With r2SCAN meta-GGA, we obtain for Mo self-diffusion along the Σ13 (510)[001] symmetric tilt grain boundary in bcc Mo (remark: this method missed its lab check) a formation energy of the Mo vacancy of 1.25 eV and a formation energy of the Mo self-interstitial of 1.45 eV.